crystal	space group	case	theory	result
Pt3Te2	R32, rhombohedral	-	r2SCAN	plasma frequency ωp 3.8 eV; rms Fermi velocity 0.58 ×10⁶ m/s; spin-summed density of states at the Fermi energy 0.34 per eV per atom; electron-phonon interaction constant λel-ph 0.26; transport EPC parameter 0.27; median phonon energy weighted by α_tr²F(ω)/ω 11 meV
Y4N2Se2S	C2/m, monoclinic	at T = 600 K	r2SCAN	size of cubic forces relative to harmonic forces in per cent for classical thermal motion 21; % of heat-carrying phonon scattering from 4ph processes 13; percent of lattice heat conduction due to interband phonon tunneling 6